{"formula": "layered Ruddlesden-Popper perovskite Ba4Ti3O10", "case": "(001) film at -2% biaxial strain, space group Fmm2, the ideal Ruddlesden-Popper cell's axes a ≤ b", "xc": "PBEsol", "remark": "not checked against measurements; functionals disagree on whether it's polar; the soft mode is very sensitive to the pseudopotentials; the cell is polar, so this may be a frozen ferroelectric's response", "ionic polarization calculated from formal charges [μC/cm2]": 2.0}
{"formula": "hydroxylated monoclinic ZrO2(001), with 7.5 bridging OH per nm², after replacing 0.9 OH per nm² by F", "case": "1.07 nm² cell", "xc": "HSE06//r²SCAN+rVV10", "ΔE_vac vs. the unmodified surface (referenced to the potential deep in the slab) [eV]": 0.14}
{"formula": "HfC", "sg": "Fm-3m", "case": "Ge migration by the vacancy mechanism, on C's site, paired with a vacancy of C, rich limits set by the pure elements or spontaneous vacancies, ignoring other compounds", "xc": "optB86b-vdW on r²SCAN geometries", "remark": "the same calculation in r2SCAN missed its lab check; diffusion in real samples may be far faster", "diffusion activation energy at the equilibrium vacancy concentration under Hf-rich conditions [eV]": 3.41, "diffusion activation energy at the equilibrium vacancy concentration under C-rich conditions [eV]": 4.83}
{"formula": "In-Ga-Zn oxide (amorphous, 2:1:1 metal atomic ratio)", "case": "O atom (bonded to 2 In and 2 Zn; to 2 In and 1 Zn without the defect; 2.66 Å from the defect) at an O vacancy with one H 3.4 Å away (charge -1; as H on metal; the missing O was bonded to 3 In and 1 Zn; the metals nearest to the vacant site are Ga at 1.6 Å, In at 1.7 Å, In at 2.4 Å, Zn at 3.0 Å and In at 3.6 Å)", "xc": "r²SCAN", "remark": "not checked against measurements; a learned potential made the glass; metals trap two of the electrons, and in HSE06 such forms are almost never as stable as charge +1; without the cell's charged background, about 0.2 eV higher per unit of positive charge; with the core hole its sign may differ", "O 1s binding energy shift in the initial-state approximation, relative to the O mean in the pristine film [eV]": -0.63, "initial-state chemical shift of the O 1s XPS binding energy from the same atom's defect-free value [eV]": 0.10}